Calculated properties

formula	space group	case	theory	result
CdHgZn2S4	Pm	-	Stillinger-Weber (force field)	minimum optical phonon frequency ω_min at the Γ point (imaginary modes negative) 70.12 cm^-1
SnIrMnTi	F4̄3m, No. 216	-	BLYP	minimum optical phonon frequency ω_min at the Γ point (imaginary modes negative) 166.6 cm^-1
Cu₂AgPt	P2/m, No. 10	-	EAM (force field)	minimum optical phonon frequency ω_min at the Γ point (imaginary modes negative) 64.72 cm^-1
Ga₂ReTi₂	P4/mbm, No. 127	-	PET-OMat-S (machine-learned potential)	minimum optical phonon frequency ω_min at the Γ point (imaginary modes negative) 66.73 cm^-1
ordered Ge₀.₇₅Si₀.₂₅	P2₁/m, No. 11	-	DFT (LDA)	minimum optical phonon frequency ω_min at the Γ point (imaginary modes negative) 56.61 cm^-1
Na₂K₂PoS	P4/nmm, No. 129	-	DFT-PBEsol	minimum optical phonon frequency ω_min at the Γ point (imaginary modes negative) 21.56 cm^-1; average high-frequency dielectric constant 4.499; mean long-wavelength refractive index 2.121
Co₇Pt₃	Amm2, No. 38	-	EAM (force field)	minimum optical phonon frequency ω_min at the Γ point (imaginary modes negative) 81.96 cm^-1
zinc diphosphate	P2₁/c, No. 14	-	DFT-PBEsol	minimum optical phonon frequency ω_min at the Γ point (imaginary modes negative) 62.13 cm^-1; average high-frequency dielectric constant 3.180; mean long-wavelength refractive index 1.783
Li₂UBa₂S₅	C2/m, No. 12	-	PET-OMat-S+D3(BJ) (machine-learned potential)	minimum optical phonon frequency ω_min at the Γ point (imaginary modes negative) 57.64 cm^-1
Zn₄Sr₂Ba	Immm, No. 71	-	PET-OMat-S (machine-learned potential)	minimum optical phonon frequency ω_min at the Γ point (imaginary modes negative) 55.60 cm^-1
PbCdAu₆	Pmm2, No. 25	-	DFT-PBEsol	minimum optical phonon frequency ω_min at the Γ point (imaginary modes negative) 26.04 cm^-1
ZnCo	Pmmn, No. 59	-	DFT-PBEsol	minimum optical phonon frequency ω_min at the Γ point (imaginary modes negative) 137.6 cm^-1
ZnCdSi2As4	I-4	-	MACE-MPA-0 (machine-learned potential)	minimum optical phonon frequency ω_min at the Γ point (imaginary modes negative) 55.88 cm^-1
fluorite-type titanium dihydride	-	+2% uniaxial deformation along [110], cell otherwise fixed	DFT-r2SCAN	minimum optical phonon frequency ω_min at the Γ point (imaginary modes negative) 1034 cm^-1
AgNiCo₂	P2₁/m, No. 11	-	DFT-PBEsol	minimum optical phonon frequency ω_min at the Γ point (imaginary modes negative) 62.10 cm^-1
AuYTe₂	P3̄m1, No. 164	-	PET-OMat-S+D3(BJ) (machine-learned potential)	minimum optical phonon frequency ω_min at the Γ point (imaginary modes negative) 47.61 cm^-1